With r2SCAN meta-GGA, we obtain for cubic CdTi2Se4 (Fd-3m, No. 227) a cell volume per atom of 24 Å³ per atom.
Calculations on LaEuMg (Fmmm) with DFT (PBE) yield a cell volume per atom of 35 Å³ per atom.
With PBE0, we obtain for orthorhombic CsRb2F6 (Immm, No. 71) a cell volume per atom of 22 Å³ per atom.
With DFT (PBE), we obtain for cubic LaCe3N (Pm-3m, No. 221) a cell volume per atom of 24 Å³ per atom.
With r2SCAN+rVV10, we obtain for hexagonal UMn6Sn6 (P6/mmm, No. 191) a cell volume per atom of 19 Å³ per atom.
Calculations on tetragonal Eu4Sb2O (I4/mmm, No. 139) with r2SCAN meta-GGA yield a cell volume per atom of 29 Å³ per atom.
With r2SCAN meta-GGA, we obtain for Mn2Ru (Pnma) a cell volume per atom of 14 Å³ per atom.
Calculations on triclinic AgHg2AuO4 (P-1, No. 2) with vdW-DF3-opt2 yield a cell volume per atom of 15 Å³ per atom.